Calculated properties

RPBE on r2SCAN geometries gives the coherent twin boundary through the cations on (111) in TiC in Fm-3m (remark: not checked against measurements) a planar fault energy of 870 mJ/m². binary-encounter-Bethe (BEB) theory on Hartree-Fock orbitals with an ωB97M-V threshold predicts that gaseous BMe2(OiPr) (name: isopropoxydimethylborane) (remark: not checked against measurements) has an electron-impact total ionization cross section (TICS) at 12 eV of 0.204 Å², an electron-impact total ionization cross section (TICS) at 15 eV of 1.14 Å², an electron-impact total ionization cross section (TICS) at 20 eV of 4.77 Å², an electron-impact total ionization cross section (TICS) at 30 eV of 10.4 Å², an electron-impact total ionization cross section (TICS) at 50 eV of 15.4 Å² and an electron-impact total ionization cross section (TICS) at 70 eV of 16.6 Å². r2SCAN+rVV10 predicts that the etch step *ZnF + HF(g) → *ZnF-F + H (on 1 O) (HF splitting its H-F bond) on fluorinated wurtzite ZnO(0001), with 5.6 bridging F per nm² (at a site with one O that starts bonded to Zn at 1.93, Zn at 1.93, Zn at 1.93 and Zn at 1.98 Å, 1.08 nm² cell) (remark: the polar slab has an unscreened field) has a shift in the cell's outward dipole moment in the adsorbed-product state, referenced to the surface before the step of -0.08 e Å. DFT (PBEsol) gives the silicon adatom on the mixed calcium–silicon termination of CrB-type CaSi(001) (ideal bulk-truncated surface) (remark: the same calculation in r2SCAN missed its lab check on pure metals' adatoms; this ideal face wouldn't be stable in equilibrium) a migration energy barrier in the [100] direction of 1.37 eV. RPBE//rev-vdW-DF2 gives *SiHCl3 → *SiHCl2 + *Cl on t-WSi2(112) (tetragonal phase, Si-terminated) an ETS relative to the gas-phase reactant of 0.89 eV. r2SCAN meta-GGA predicts that an In atom (with a share of the trapped electrons; neighbours O at 2.14, 2.19, 2.31 and 2.33 Å; nearest metal Zn at 2.87 Å; 5.55 Å from the defect) at interstitial H (charge -1; as a hydroxyl; nearest metals Zn at 2.4 Å, Zn at 2.5 Å, In at 2.6 Å, In at 2.6 Å and In at 2.8 Å) in amorphous indium-zinc oxide (1:2 In:Zn) (remark: such values missed their lab check, which had only other elements; a learned potential made the glass; it may ionize in a larger cell; metals trap two of the electrons, and in HSE06 such forms are almost never as stable as charge +1; includes a lasting rearrangement of the glass) has a ¹¹⁵In quadrupole coupling C_Q (eQV_zz/h) of 209 MHz and a quadrupole asymmetry parameter η of 0.31. r2SCAN meta-GGA predicts that an isolated [100] nanowire with a diameter of 0.57 nm, made of RuSi in No. 221 (6 atoms per unit cell, composition Ru3Si3) (remark: not checked against measurements) has an energy per atom relative to the bulk crystal at 0 K of 1.338 eV per atom and an excess energy per unit nominal surface area at 0 K of 2.46 J/m². DFT (PBEsol) predicts that a lone Au ad-atom on Ir(111) (non-reacted adsorption configuration) (remark: the same calculation in r2SCAN+rVV10 missed its lab check) has an adatom binding energy Eb, free-atom reference (positive = bound) of 3.36 eV. DFT (PBEsol) gives perovskite SrTiO3:Sn (6 Sn_Ti per 8 f.u.) (single stress-free SQS cell, P21, axes apc ≤ bpc ≤ cpc) (remark: the same calculation in r2SCAN+rVV10 missed its lab check; omits the quantum motion that keeps real SrTiO3 non-polar) a frequency of the soft mode polarized along a of 112 cm^-1, a soft-mode frequency along the b axis of 129 cm^-1, a c-axis soft-mode frequency of 143 cm^-1, a fraction of the a-axis ionic permittivity due to the soft mode of 0.12, a soft-mode fraction of the ionic dielectric constant along b of 0.10 and a soft-mode dielectric strength normalised to the sum over all polar phonons (E ∥ c) of 0.18. rev-vdW-DF2//r2SCAN+rVV10 predicts that the reaction N(surface) + 3/2 Br2(g) → 3 Br(surface) + 1/2 N2(g) on initially bare AlN(10-10), after replacing 2.2 N per nm² by 3 Br each (0.93 nm² cell) (remark: not checked against measurements) has a coverage-averaged reaction energy, 0 → this coverage of -4.98 eV. r2SCAN + T-matrix predicts that a P-for-Ga substitution in zincblende GaAs (q = +2) (remark: not checked against measurements; the defect's scattering is probably a little low; a weak resonance can come from the cell's size) has a phonon-scattering resonance frequency f_res of 3.5 THz. r2SCAN meta-GGA predicts that Zn on Si's site in MoSi2 in I4/mmm (remark: not checked against measurements; may not be converged with the cell's size) has a heat of solution of zinc (references: bulk Zn and bulk Si) of 0.91 eV. harmonic transition-state theory on r2SCAN+rVV10//rev-vdW-DF2 gives the reaction NH2N* → NH2* + N* on Mo/N-terminated β-Mo2N(001) (remark: the same calculation in rev-vdW-DF2 missed its lab check on barriers) a log10 of the forward rate coefficient in s⁻¹ at 200 °C of 10.9, a log10 of the forward rate coefficient in s⁻¹ at 300 °C of 11.4, a log10 of the forward rate coefficient in s⁻¹ at 400 °C of 11.7 and a log10(k_rev/s⁻¹) at 300 °C, per site at unit coverages of -5.6. r2SCAN + T-matrix and Boltzmann transport gives W on Ga's site in beta-Ga2O3 in C2/m (octahedral Ga site, charge +3, no free-carrier scattering, 1e20 defects/cm³) (remark: this method missed its lab check on dopants that give free carriers; the defect's scattering is probably a little low; the change in the bonds probably reaches beyond the atoms calculated; the longest shear waves are probably too slow) an average inverse phonon lifetime due to defects at 1 THz of 16 ns⁻¹. PBE0-D3(BJ)//ωB97X-D3(BJ) gives the NbCl5···HCOOH precursor complex on the gas-phase protolysis pathway to Nb(HCOO)Cl4 + HCl (multiplicity = 1) (remark: not checked against measurements) a H(298 K) − ΣH(free reactants, 298 K) of -72.6 kJ mol⁻¹. harmonic transition-state theory on RPBE//rev-vdW-DF2 predicts that the surface reaction AlBrCl2* → AlCl2* + Br* on the Al-terminated γ-TiAl(110) surface has a log10 of the forward rate coefficient in s⁻¹ at 200 °C of 11.0, a log10 of the forward rate coefficient in s⁻¹ at 300 °C of 11.3, a log10 of the forward rate coefficient in s⁻¹ at 400 °C of 11.5, a log10(k_rev/s⁻¹) at 300 °C, per site at unit coverages of 11.0 and a log10 γ at 300 °C, γ = reaction probability per gas-surface collision of 0.0. LAK with a full core hole on r2SCAN geometries predicts that an O atom (neighbours In at 2.07 Å (which has 5 O), In at 2.11 Å (5 O), In at 2.18 Å (6 O)) in amorphous multicomponent oxide with In, Ga and Zn cations in a mole ratio of 2:1:1 (quenched, defect-free, sample ID 1, 1 eV broadening applied, energy calibrant: measured ZnO peak) (remark: such values missed their lab check; a learned potential made the glass) has an E_onset (O K-edge, σ = 0.25 Mb) of 530.79 eV, a center of gravity of the O K-edge absorption from 528 to 548 eV of 538.12 eV, an oxygen K-edge absorption peak energy (1st of 3 peaks) of 532.6 eV, an O K-edge photoabsorption peak location (no. 2 of 3) of 537.3 eV and a hν at O K-edge XAS peak 3 of 3 of 539.6 eV. ωB97M-V/SMD//B3LYP-D4 predicts that the second transition state in the aqueous cleavage of the Si-N bond of Si(OSiH3)2(OH)-NHSiH3 (a cluster model of silicon oxynitride) by OH⁻ (3 further explicit waters, etchant at 1 mol/L, associative path; at this point: H transfer) has a WBI of the Si–N bond to the leaving group of 0.49, an IAO charge on the central Si atom of 1.82 e and an IAO partial charge of the leaving nitrogen atom of -1.05 e. r2SCAN meta-GGA predicts that a Ga atom (bonded to 4 O; 3.72 Å from the defect) at interstitial H (charge +1; as a hydroxyl; nearest metals Zn at 2.5 Å, Zn at 2.5 Å, In at 2.8 Å, Zn at 3.4 Å and In at 3.5 Å) in low-density amorphous InGaZnO4 (5.53 g/cm³) (remark: such values missed their lab check; a learned potential made the glass) has a quadrupole interaction constant C_Q of the ⁷¹Ga nucleus of 19.6 MHz and a quadrupole asymmetry parameter η of 0.80. DFT-LDA gives polar orthorhombic ZrO2 (space group 29) with cation-site Sc at 6.25% and compensating O vacancies on 1.56% of the O sublattice ((111) film, +1% biaxial strain, one Zr30Sc2O63 SQS) (remark: not checked against measurements) a calculated electronic band gap (counting any defect levels) of 3.4 eV. optB88-vdW//rev-vdW-DF2 gives PH3 adsorbed on Rh(211) (remark: the same calculation in rev-vdW-DF2 missed its lab check) an adsorption energy (negative values indicate binding) of -1.71 eV. optB88-vdW//rev-vdW-DF2 predicts that the reaction BHBr* → BBr* + H* on Mo(321) (remark: the same calculation in rev-vdW-DF2 missed its lab check; the barrier may be too low, as DFT didn't follow the whole path) has an intrinsic activation energy of the surface step, from the adsorbed reactant of 0.42 eV. rev-vdW-DF2 predicts that atomic I coadsorbed with 11.8 preadsorbed O atoms per nm² on Ru(0001) (A = 1.02 nm²) has a nearest surface Ru distance from adsorbate I of 2.69 Å. HSE06 hybrid DFT gives a vacancy of Ge in rutile GeO2 in P42/mnm (charge -3, spin 1/2, about C1 symmetry, nucleus: Ge with 6 O at 1.76 to 1.98 Å, 4.33 Å from the atom with the most spin) (remark: the isotropic part lacks core polarization) an isotropic hyperfine coupling A_iso of the ⁷³Ge nucleus of 1.20 MHz and a ⁷³Ge axial hyperfine parameter b (defined by A∥ = a + 2b) of 0.01 MHz. r2SCAN-D4/SMD//B3LYP-D4 gives Si–O bond cleavage in Si(OH)2F-OSi(OH)3 (a cluster model of SiO2) by NH2O⁻ in aqueous solution (with 3 extra explicit water molecules and 1 M etchant, via an associative route) (remark: this method missed its lab check) an effective activation Gibbs energy at 25 °C (maximum rise above the lowest preceding minimum, reactants included) of 64.3 kJ mol⁻¹ and a per-bond log10 TST rate (rate in s⁻¹) for 1 M etchant at T = 25 °C of 1.5. scalar-relativistic CCSD(T) predicts that an isolated pair of neutral Be and Cs atoms (lowest electronic state found, head-on collision, by centre-of-mass energy) (remark: not checked against measurements) has a classical turning point at 1 eV of 2.525 Å, a classical turning point at 3 eV of 2.051 Å, a classical turning point at 10 eV of 1.545 Å, a classical turning point at 30 eV of 1.211 Å, a classical turning point at 100 eV of 0.865 Å and a classical turning point at 300 eV of 0.608 Å. ωB97M(2)//PBE0-D3(BJ) gives the gas-phase reaction ZrI3 → ZrI2 + I (remark: not checked against measurements; a ground state's spin is unsure) a ΔH_rxn at 298 K of 361.0 kJ mol⁻¹. HSE06 hybrid DFT gives Cu on Sn's site in rutile SnO2 in P42/mnm (in its lowest form at each charge) (remark: the spin is unsure; the supercell may bias an open shell's anisotropy; not checked against measurements) an algebraically smallest eigenvalue of Pij, the elastic dipole tensor, in the 0 charge state (positive if the crystal expands) of -9.2 eV, a P2 (q = 0), elastic dipole tensor eigenvalue with P1 ≤ P2 ≤ P3 (positive for expansion) of -5.7 eV and a largest principal value of the elastic dipole tensor in charge state 0 (positive for lattice expansion) of -1.0 eV. RPBE + dilute-defect thermodynamics predicts that Si_Rh–Rh_i defect pair in RhSi in No. 198 (lowest-energy structure identified) (remark: not checked against measurements) has an apparent activation energy of defect formation at 300 °C in the perfectly stoichiometric compound of 4.51 eV, an apparent defect formation energy at 300 °C, 0.2 at.% excess Rh of 5.52 eV and an apparent defect formation energy at 300 °C, 0.2 at.% excess Si of 3.49 eV. HISS gives a Li-for-Ga substitution neighboring a N vacancy in wurtzite GaN (total magnetization (μB): 0 for q = +1, 1 for q = 0) (remark: one charge is never the lowest (negative U); such values missed their lab check) a classical (Franck-Condon) emission energy for radiative electron capture at charge +1 of 1.11 eV, a vertical excitation energy from the defect level to the CBM, initial charge state 0 of 3.25 eV, a vertical emission energy for radiative hole capture at charge state 0 of 0.81 eV and an E_abs for hole photoemission to the valence band from q = +1 (vertical) of 2.95 eV. PBEsol on r2SCAN geometries gives an extra Ru atom in amorphous SiO2 with one OH group to six Si (Fermi level at mid-gap) (remark: not checked against measurements; the glass is a bond-switching model; this method may prefer other sites) an energetically favoured charge state of 0.00 e. transition-state theory on r2SCAN+rVV10 predicts that the reaction O-SiH3* + O3 → O-SiH2(OOOH)* (oxidant's insertion; following O-H* + SiH3(NiPr2) → O-SiH3* + HNiPr2; the grafted Si is bonded to one O of the surface) on SiO2(101) surface (α-cristobalite) bearing 4.9 OH/nm² as single silanols (surface supercell of 1.63 nm²) (remark: not checked against measurements; one determinant describes ozone poorly) has a log rate (base 10, s⁻¹ per free site) with the gas at 1 Torr as the initial state, at 100 °C of 2.9, a log rate (base 10, s⁻¹ per free site) with the gas at 1 Torr as the initial state, at 200 °C of 2.8, a log rate (base 10, s⁻¹ per free site) with the gas at 1 Torr as the initial state, at 300 °C of 2.8, a log rate (base 10, s⁻¹ per free site) with the gas at 1 Torr as the initial state, at 400 °C of 2.8, a log10 k (s⁻¹) for barrier crossing from the adsorbed state, 100 °C of 9.3 and a log10 k (s⁻¹) for barrier crossing from the adsorbed state, 200 °C of 9.8.